Formula & Space group & Functional & Result \\
\hline
CaGeSe2 & R-3m, No. 166 & PBEsol, harmonic & PBEsol frequency of the lowest zone-center optical mode (imaginary given as negative) 66 cm^-1; PBEsol maximum zone-center phonon frequency without the nonanalytic term 219 cm^-1; PBEsol-calculated frequency of the lowest-lying cell-doubling phonon (negative for an unstable mode) 52 cm^-1; most negative imaginary-mode wavenumber calculated with the PBEsol functional (0 if none) 0 cm^-1; highest phonon frequency calculated with PBEsol 252 cm^-1; mean vibrational frequency calculated with the PBEsol functional 126 cm^-1 \\
PtBrCl & P-1, No. 2 & PBEsol, harmonic & PBEsol frequency of the lowest zone-center optical mode (imaginary given as negative) 33 cm^-1; PBEsol maximum zone-center phonon frequency without the nonanalytic term 327 cm^-1; PBEsol-calculated frequency of the lowest-lying cell-doubling phonon (negative for an unstable mode) -28 cm^-1; most negative imaginary-mode wavenumber calculated with the PBEsol functional (0 if none) -28 cm^-1; highest phonon frequency calculated with PBEsol 340 cm^-1 \\
Sr2ClF3 & P-3m1, No. 164 & PBEsol, harmonic & PBEsol frequency of the lowest zone-center optical mode (imaginary given as negative) 96 cm^-1; PBEsol maximum zone-center phonon frequency without the nonanalytic term 345 cm^-1; PBEsol-calculated frequency of the lowest-lying cell-doubling phonon (negative for an unstable mode) 28 cm^-1; most negative imaginary-mode wavenumber calculated with the PBEsol functional (0 if none) -36 cm^-1; highest phonon frequency calculated with PBEsol 399 cm^-1 \\
BiGaO3 & Cm, No. 8 & PBEsol, harmonic & PBEsol frequency of the lowest zone-center optical mode (imaginary given as negative) 73 cm^-1; PBEsol maximum zone-center phonon frequency without the nonanalytic term 631 cm^-1; PBEsol-calculated frequency of the lowest-lying cell-doubling phonon (negative for an unstable mode) 2 cm^-1; most negative imaginary-mode wavenumber calculated with the PBEsol functional (0 if none) 0 cm^-1; highest phonon frequency calculated with PBEsol 702 cm^-1; mean vibrational frequency calculated with the PBEsol functional 307 cm^-1 \\